## ordered Rb0.5Li0.5Cl (space group C2/c)
PBE0 results
computed bandgap: 6.9 eV

## W2Re10C7 (space group P63/mmc)
DFT (r2SCAN) results
modulus of rigidity: 285 GPa
Young modulus: 697 GPa

## Zr2SnO6 (space group Pbcn)
r²SCAN+rVV10 results
V/N: 12 Å³ per atom

## Sn3VO5 (space group Pmmn)
r²SCAN+U+rVV10 results
computed smallest direct gap: 1.68 eV

## Hf-V-Mn-Al compound Hf3V6MnAl2 (space group P3m1)
DFT (r2SCAN) results
compression modulus: 102 GPa

## SrAl2Si2 (strontium aluminum silicide) (space group P-3m1)
DFT (r2SCAN) results
computed bandgap: 0.0 eV

## ZnMnCrTe3 (zinc manganese chromium telluride) (space group Imm2)
r²SCAN+rVV10 results
maximum local magnetic moment: 4.31 Bohr magnetons
magnetization: 0.26 T
unsigned degree of spin polarisation at E_F: 100 %
ferromagnetic stabilization energy relative to the lowest competing magnetic order: -18 meV per magnetic atom

## TaMn (space group P4/nmm), (101) surface
DFT (r2SCAN) results
WF: 4.2 eV

## HfN (hafnium nitride) (space group P6_3/mmc), (10-12)-oriented surface
DFT (r2SCAN) results
surface energy: 2.1 J m⁻²

## Ni4Pd4Cu (space group I4/mmm), u: 7.0, double counting: fixed, bands: r2scan, kelvin: 600
r²SCAN+DMFT at 600 K with U = 7 eV and a fixed double counting results
magnetic-ion contribution to the states at the poorer edge of the DMFT gap (0 if there is no gap or a wide band sets it): 0.00 %

## YZn2MoO6 (yttrium zinc molybdenum oxide) (space group Pc)
DFT (r2SCAN) results
ΔH_f: -2.4 eV per atom

## Co2Be (space group I4/mmm), (102) surface
DFT (r2SCAN) results
surface energy: 2.6 J m⁻²

## SnMo2Se5 (tin molybdenum selenide) (space group P2_1)
r²SCAN+rVV10 results
crystallographic density D_x: 6.45 g cm⁻³
decomposition energy ΔE_d (compound minus competing phases): 21 meV atom⁻¹
atomisation energy per atom: 4.29 eV per atom

## YFe2Ge2 (yttrium iron germanide) (space group I4/mmm)
DFT-PBEsol results
crystallographic density D_x: 7.38 g cm⁻³
decomposition energy ΔE_d (compound minus competing phases): -10 meV atom⁻¹
Fermi-level density of states: 0.57 per eV per atom

## CrRh3O6 (chromium rhodium oxide) (space group P2_1/c)
r²SCAN+U results
maximum local magnetic moment: 2.40 Bohr magnetons
magnetization: 0.00 T
ferromagnetic stabilization energy relative to the lowest competing magnetic order: -7 meV per magnetic atom

## Ni2InAlO5 (nickel indium aluminum oxide) (space group Pmma)
r²SCAN+U results
crystallographic density D_x: 5.88 g cm⁻³
decomposition energy ΔE_d (compound minus competing phases): 44 meV atom⁻¹

## CaMnO(SeO3) (space group P21/c)
r²SCAN+U results
crystallographic density D_x: 3.97 g cm⁻³
decomposition energy ΔE_d (compound minus competing phases): 122 meV atom⁻¹

## (112) MgZr3O4N2 surface (space group P1)
DFT (r2SCAN) results
surface energy: 1.6 J m⁻²

## Zr-V-Al compound Zr2VAl3 (space group R-3m)
DFT (r2SCAN) results
crystallographic density D_x: 4.86 g cm⁻³
decomposition energy ΔE_d (compound minus competing phases): -43 meV atom⁻¹
atomisation energy per atom: 5.00 eV per atom
Fermi-level density of states: 0.22 per eV per atom

## LuSc3Mo2N6 (space group C222)
DFT (r2SCAN) results
ΔH_f: -1.6 eV per atom

## MnSc2N3 (manganese scandium nitride) (space group C2/m)
derived from VASP (r²SCAN) and from the RPA on formation and cohesion (on r²SCAN's orbitals) results
ΔE_f(RPA) − ΔE_f(DFT): 0.11 eV per atom

## RbLi(NO3)2 (space group P2_12_12_1)
DFT (r2SCAN) results
ΔH_f: -1.0 eV per atom

## K2ZnTe2 (potassium zinc telluride) (space group Ibam)
r²SCAN+rVV10 results
crystallographic density D_x: 3.81 g cm⁻³
decomposition energy ΔE_d (compound minus competing phases): -51 meV atom⁻¹
atomisation energy per atom: 2.74 eV per atom

## Ba-Pb-Sn compound BaPbSn (space group P-3m1)
r²SCAN+rVV10 results
crystallographic density D_x: 7.07 g cm⁻³
decomposition energy ΔE_d (compound minus competing phases): 10 meV atom⁻¹
atomisation energy per atom: 3.61 eV per atom
Fermi-level density of states: 0.02 per eV per atom